DFT results

When La3Au4Al2 (space group C2/m) is calculated with DFT-r2SCAN, the volume-normalized absorption cross section of a small nanosphere in water (400–700 nm) is 25 μm²/μm³ and the volume-normalized absorption cross section of a small nanosphere in water (700–1350 nm) is 5.4 μm²/μm³.